According to r²SCAN, niobium-doped cubic-phase SrTiO<sub>3</sub> (Pm-3m) (Nb on 3.7% of Ti sites, 6.2×10²⁰ Nb atoms per cm³) (periodic array of neutral dopants, at the undoped r2SCAN lattice) (remark: not checked against measurements; forms that distort the whole host were lower) has a mean linear lattice strain if the cell were freed of 0.132 %, a linear lattice strain per dopant density of 2.12 Å³ and a theoretical change in the band gap from the dopants' lattice strain alone of -0.009 eV. At the r2SCAN+rVV10 level, the reaction SnH2* → Sn* + H2(g) (elimination from an adsorbed fragment; the group's H leaves with one of its own H atoms) bridging the two atoms of one dimer (Ge and Ge) on otherwise H-covered Si(001)-2×1, with its top layer of Ge (2.36 nm² cell) (remark: not checked against measurements) shows a reaction energy (to the separated products) of 0.17 eV. According to r2SCAN+rVV10, Pt_1 on Hf(0001) (remark: this method missed its lab check on barriers; the program warned about an electronic state; the slab's magnetism may be an artefact) has a hopping diffusion barrier in the easiest direction of 0.367 eV. According to RPBE//rev-vdW-DF2, the reaction (CH3)3CNH2* → CH3C(CH2)(CH3)NH2* + H* on Ru(0001) precovered with 1.3 cod per nm² (1.59 nm² cell, cod: 1,5-cyclooctadiene) (remark: the clean surface's cell may differ in width) has an energy of the transition state less that on the clean surface, both relative to the gas of 0.38 eV. At the LDA level, a bilayer of PtSSe (S-Pt-Se from the bottom) on PtSSe (Se-Pt-S from the bottom) midway between AcB CaB and AcB AbC stacking (sites lettered from the bottom, anions in capitals) (remark: not checked against measurements) shows an energy relative to AcB CaB stacking of 33.68 meV per unit cell and an interlayer spacing between the facing atomic planes of 2.671 Å. According to rev-vdW-DF2, inward B transport at the ε-TaN(10-11) surface terminated by N (1.2 B atoms/nm², from its most stable site on the surface to that up to 2.15 Å deep) (remark: not checked against measurements; a lower route may have been missed; the saddle leads to a state with a displaced host atom; not the effective barrier, as the route passes a lower minimum that would trap the atom) has an energy of the saddle point relative to the starting site (without zero-point energy) of 2.57 eV. According to HSE, F on O's site in amorphous In-Ga-Zn oxide (In:Ga:Zn = 3:1:1) (at an O site originally bonded to Zn at 1.96 Å, Zn at 2.06 Å, In at 2.08 Å, Zn at 2.14 Å) (remark: a learned potential made the glass; not checked against measurements; one site in one model) has a Fermi level, counted upwards from the conduction band minimum, at which the ion takes two electrons and parts into a neutral O vacancy and a distant ion (charge +1) of 0.90 eV. According to r2SCAN+rVV10, a surface O atom (bonded to Sn, and to W of the adsorbate; 0.1 Å above the adsorbate-free surface's top heavy atom) beside the adsorbed product of the step O-H* + WF6 → O-WF5* + HF on hydroxylated rutile SnO<sub>2</sub>(110) with terminal OH groups at 4.7 per nm² and bridging OH groups at 4.7 per nm² (coverage 0.78 per nm²) (remark: the product may have lower forms) has a bond length O-Sn of 2.07 Å and a bond length O-W (to the adsorbate) of 1.78 Å. According to GGA-PBEsol, a step kink (step edge ∥ [1-11]) on the (110) surface of ruthenium aluminide (space group Pm-3m, no. 221) (unreconstructed, from the vicinal (10 7 -2) surface with kinks 12.0 Å apart and terraces 8.9 Å wide, the sort of kink that has 0.5 fewer Al atoms than the crystal and its terraces would have, mean over the Ru atoms with 10 neighbours within 3.09 Å) has an outward displacement from the bulk site (normal to the vicinal surface) of -0.03 Å, a mean change in its bond lengths from the bulk of -0.4 % and a centre of its occupied d states (relative to the Fermi level) of -1.87 eV. According to rev-vdW-DF2//r2SCAN+rVV10, the reaction HF(g) → HF(surface, split or whole) on (0001) surface of GaN with an F : top-Ga ratio of 3 : 4, loaded with 3.8 HF/nm² (1.05 nm² cell) (remark: not checked against measurements; a rebuilt layer, which a real surface needn't reach; the polar slab has an unscreened field) has a mean reaction energy (from zero up to this coverage) of -1.39 eV and a mean reaction energy (from 1.9 per nm² up to this coverage) of -1.38 eV. According to DD-PBE0 on HSE06 geometries, the nitrogen-copper pair (N<sub>O</sub>–Cu<sub>Zn</sub>) in zinc oxide (charge +3, spin 1/2, about Cs symmetry, nucleus: Cu with 2 O at 1.81 Å and 1 N at 1.88 Å, part of the defect, 1.88 Å from the atom with the most spin) (remark: may be spin-contaminated) has a net spin on the atom (in its Voronoi cell) of -0.448 electrons. At the r2SCAN+rVV10 level, free-standing HfO<sub>2</sub>(111) (rhombohedral R3 parent phase, thickness of 5 cation layers) (indexed on a 5.1 × 5.1 × 5.1 Å cell, with 2 × (O replaced by 2 F) on each face per 44 Å² cell, faces named by its polarization as cut) (remark: not checked against measurements; the film left that phase as it relaxed, and what it became depends on the search) shows a mean bond length in cation layer 1 (counted from the polarization's positive face) of 2.063 Å, a mean bond length in cation layer 2 (counted from the polarization's positive face) of 2.102 Å, a mean bond length in cation layer 3 (counted from the polarization's positive face) of 2.104 Å, a mean bond length in cation layer 4 (counted from the polarization's positive face) of 2.102 Å and a mean bond length in cation layer 5 (counted from the polarization's positive face) of 2.063 Å. At the r2SCAN-D4//ωB97X-D3(BJ) level, the insertion CrO<sub>2</sub>Cl<sub>2</sub>(g) + SiF<sub>2</sub>(g) → CrO<sub>2</sub>(SiClF<sub>2</sub>)Cl(g) (remark: the same calculation in ωB97M-V missed its lab check on activation energies) shows an activation enthalpy at 298 K (from separated reactants, singlet path) of 2.5 kJ/mol. At the r2SCAN-D4//ωB97X-D3(BJ) level, the vapor-phase ligand metathesis of GeH<sub>4</sub> with SiH<sub>2</sub>I<sub>2</sub> giving GeH<sub>3</sub>I and SiH<sub>3</sub>I (remark: not checked against measurements) shows an activation enthalpy at 298 K (from separated reactants, singlet path) of 164.2 kJ/mol. According to r²SCAN, an In atom (with a share of the trapped electrons; neighbours O at 2.08 and 2.13 Å; nearest metal Zn at 2.86 Å; 3.28 Å from the defect) at interstitial H (charge -1; as a hydroxyl; nearest metals Ga at 2.5 Å, Zn at 2.6 Å, Zn at 2.6 Å, Zn at 2.9 Å and Ga at 2.9 Å) in amorphous oxide with a metal composition of In:Ga:Zn = 1:1:4 (remark: such values missed their lab check, which had only other elements; a learned potential made the glass; it may ionize in a larger cell; metals trap two of the electrons, and in HSE06 such forms are almost never as stable as charge +1) has a quadrupole coupling C_Q of ¹¹⁵In of 500 MHz and a field-gradient asymmetry η of 0.50. At the HSEsol level, F on O's site next to Mg on Al's site in rhombohedral LaAlO3 (space group R-3c) (in its lowest form at each charge) (remark: rough, as the host's stress is far from linear; not checked against measurements) shows a relaxation volume (charge 0) of 6.5 Å³, a slope of the formation energy with tensile biaxial strain in the (001) plane (charge 0) of -143 meV/%, a slope of the formation energy with tensile strain under uniaxial stress along [100] (charge 0, minimum over orientations) of -33 meV/% and a slope of the formation energy with tensile strain under uniaxial stress along [100] (charge 0, maximum over orientations) of -21 meV/%. At the rev-vdW-DF2 level, adsorbed NH<sub>3</sub> on Rh(111) bearing 1.3 preadsorbed 1,1,1,5,5,5-hexafluoroacetylacetonate (hfac) groups per nm² (1.57 nm² cell, hfac: hexafluoroacetylacetonate) (remark: this method missed its lab check on clean surfaces; the clean surface's cell may differ in width) shows a change in adsorption energy from the clean surface (positive if weaker) of -0.52 eV. According to r2SCAN+rVV10 on r2SCAN geometries, one impact of a neutral 50 eV Ar atom on initially bare Si(100), with buckled dimers (p(2×2)), after adding 13.5 F per nm² (incident at 55° from the normal, on a line that passes 1.98 Å from F 1.0 Å above the top and 0.81 Å from F 0.9 Å above the top, slab at 0 K) (remark: not checked against measurements; the slab is thin for this impact; one trajectory, not a mean) has a lasting energy change (of the relaxed slab and whatever left it, at rest, over the untouched slab and the free projectile) of 7.70 eV. At the RPBE on rescaled rev-vdW-DF2 geometries level, one rhodium atom incorporated on the titanium sublattice of Ti<sub>5</sub>Si<sub>3</sub> at 3.8 Å below the Si/Ti-terminated (0001) face (remark: the same calculation in rev-vdW-DF2 missed its lab check on pure metals) shows a substitution energy (Rh taken from solid Rh, Ti returned to solid Ti) of -0.23 eV. According to LAK on r2SCAN geometries, an O atom (bonded to 3 Ga; 3.11 Å from the defect) at an O vacancy (charge 0; the missing O was bonded to 2 Ga; nearest metals Ga at 1.4 Å, Ga at 1.6 Å, Ga at 2.7 Å, Ga at 3.6 Å and Ga at 3.6 Å) in amorphous Ga2O3 (remark: such values missed their lab check; a learned potential made the glass) has a quadrupole coupling C_Q of ¹⁷O of 5.41 MHz. According to HSE, the phosphorus-niobium pair (P<sub>Se</sub>–Nb<sub>W</sub>) in 2H-tungsten diselenide (2H polytype, at the measured lattice, charge 0, Cs symmetry, local vibrational mode: the 3rd highest of 3, mainly a stretch of W-P) has a harmonic wavenumber of 364 cm-1. At the LAK on r2SCAN geometries level, an O atom (bonded to 2 In and 2 Zn at 2.04 to 2.16 Å) in amorphous oxide with a metal composition of In:Ga:Zn = 2:1:3 (defect-free, quenched sample 5) (remark: such values missed their lab check; a learned potential made the glass) shows a quadrupole coupling C_Q of ¹⁷O of 3.27 MHz. At the DD-PBE0 on HSE06 geometries level, Hg on Ga's site in zinc-blende GaP (space group F-43m) (charge 0, spin 1/2, about Cs symmetry, nucleus: Ga with 4 P at 2.33 to 2.37 Å, 2.33 Å from the atom with the most spin) (remark: probably depends on the cell's size; sensitive to the k-mesh; the isotropic part lacks core polarization) shows an isotropic ⁶⁹Ga hyperfine coupling a of -25.4 MHz and an axial ⁶⁹Ga hyperfine coupling b (A∥ = a + 2b) of -0.92 MHz. According to LAK on r2SCAN geometries, a Zn atom (bonded to 4 O; 2.46 Å from the defect) at an O vacancy (charge +2; the missing O was bonded to 2 Ga and 1 Zn; nearest metals Ga at 2.2 Å, Zn at 2.5 Å, Ga at 2.9 Å, Ga at 3.0 Å and Ga at 3.2 Å) in amorphous oxide with a metal composition of In:Ga:Zn = 1:4:1 (remark: such values missed their lab check; a learned potential made the glass; includes a lasting rearrangement of the glass) has a quadrupole coupling C_Q of ⁶⁷Zn of 25.9 MHz. According to rev-vdW-DF2, SiI<sub>2</sub>OCH(CH<sub>3</sub>)<sub>2</sub>* → SiIOCH(CH<sub>3</sub>)<sub>2</sub>* + I* on C49 TiSi<sub>2</sub>(021) (Si-terminated, a < c < b setting) (remark: this method missed its lab check; the saddle is mainly another motion than the bond's breaking) has an activation barrier from the adsorbed reactant of 0.00 eV. At the HSE level, a Zr atom (bonded to 1 H at 1.94 Å and 6 O at 2.13 to 2.67 Å; bonded to the added H; 5.5 Å into the amorphous Hf0.5Zr0.5O2 from the interface) at interstitial H (charge -2; spin moment 1 μB; 4.5 Å into the amorphous Hf0.5Zr0.5O2 from the interface) in a stack of a-Hf<sub>0.5</sub>Zr<sub>0.5</sub>O<sub>2</sub>/a-SiO<sub>2</sub> stack (remark: one small model of the interface; includes a wider rearrangement of the stack) shows an intrinsic-atomic-orbital (IAO) charge of Zr (ground state) of 1.25 e. According to HSE06 on r2SCAN geometries, an In atom (bonded to 6 O; 3.45 Å from the defect) at interstitial H (charge -1; as a hydroxyl; nearest metals Zn at 2.6 Å, In at 2.6 Å, In at 2.7 Å, In at 2.8 Å and In at 2.8 Å) in a-InZnO (In:Zn = 5:1) (remark: such values missed their lab check, which had only other elements; a learned potential made the glass; it may ionize in a larger cell; metals trap two of the electrons, and in HSE06 such forms are almost never as stable as charge +1; includes a lasting rearrangement of the glass; the sign means little, as η is near 1) has a quadrupole coupling C_Q of ¹¹⁵In of 153 MHz. At the LAK on r2SCAN geometries level, an O atom (bonded to 2 Ga and 1 Zn; 3.24 Å from the defect) at an O vacancy (charge 0; the missing O was bonded to 2 Ga and 1 Zn; nearest metals Ga at 1.5 Å, Ga at 1.7 Å, Zn at 2.0 Å, Zn at 3.5 Å and Ga at 3.6 Å) in amorphous oxide with a metal composition of In:Ga:Zn = 1:1:2 (remark: such values missed their lab check; a learned potential made the glass) shows a quadrupole coupling C_Q of ¹⁷O of 4.52 MHz. According to HSE, Cl on O's site next to Si on Al's site in alpha-Al2O3 (space group R-3c) (charge -1, spin 1/2, about C1 symmetry, nucleus: Cl with 3 Al at 2.13 to 2.22 Å, part of the defect, 2.71 Å from the atom with the most spin) (remark: the isotropic part lacks core polarization; in a test radical the isotropic part was over 25% off the all-electron value) has a principal ³⁵Cl hyperfine value (smallest in size) of 39.3 MHz, a principal ³⁵Cl hyperfine value (middle in size) of 39.9 MHz and a principal ³⁵Cl hyperfine value (largest in size) of 53.1 MHz. According to ωB97M-V/SMD//B3LYP-D4, HF<sub>2</sub>⁻-mediated Hf–O bond scission in the HfO<sub>2</sub> model cluster HfF<sub>3</sub>-OHf(OH)<sub>3</sub> in water (3 further explicit waters, etchant at 1 mol/L, a path on which the metal first binds the new group) (remark: this method missed its lab check; the change with temperature is unreliable; the metal has fewer neighbors than in many solids, so may react far more easily than its film; the metal may hold too few waters; ωB97M-V's barriers on metals are below measured ones; forms with a further bridge, which can be much lower, were left out) has a Gibbs energy barrier at 80 °C (largest rise from the reactants or any minimum reached first) of 57.5 kJ/mol and a log10 of the Eyring rate per bond in s⁻¹ (80 °C, 1 mol/L of etchant) of 4.4. At the r2SCAN+rVV10 level, a shorted capacitor of polar (Pca21) Hf0.5Zr0.5O2 (001) between Ta-ended TaN(111) electrodes (8 cation planes thick, ordered alloy, rock-salt TaN strained to fit the film, abrupt single-domain model, polarization counted from cubic fluorite, with 1/2 N added for each outermost cation at its top interface, polarized toward the top interface, at the interface that the polarization points away from) (remark: not checked against measurements; an electrode reconstructed; the film became distorted at an interface) shows an areal density of contacts from the film's O to the electrode's Ta of 22.7 per nm², a shortest length of contacts from the film's O to the electrode's Ta of 2.11 Å, a mean length of contacts from the film's O to the electrode's Ta of 2.19 Å, an areal density of contacts from the film's Hf to the electrode's Ta of 12.6 per nm², a shortest length of contacts from the film's Hf to the electrode's Ta of 2.92 Å and a mean length of contacts from the film's Hf to the electrode's Ta of 3.45 Å. According to r2SCAN with a full core hole, an O atom (neighbours Ga at 1.85 Å (which has 4 O), Ga at 1.87 Å (4 O), Ga at 1.92 Å (4 O); 3.99 Å from the defect) at an O vacancy (charge +2; the missing O was bonded to 2 Ga and 1 Zn; nearest metals Ga at 2.1 Å, Zn at 2.1 Å, Ga at 2.5 Å, Zn at 2.8 Å and Ga at 3.1 Å) in amorphous Ga-Zn oxide (Ga:Zn = 2:1) (1 eV broadening, energy scale calibrated to ZnO's measured peak) (remark: such values missed their lab check; a learned potential made the glass; includes a lasting rearrangement of the glass) has an onset of the O K-edge absorption (where the cross-section reaches 0.25 Mb) of 532.94 eV, a centroid of the O K-edge absorption (over 528 to 548 eV) of 539.01 eV, a peak energy of the O K-edge absorption (1st of 2 peaks) of 536.1 eV and a peak energy of the O K-edge absorption (2nd of 2 peaks) of 543.6 eV.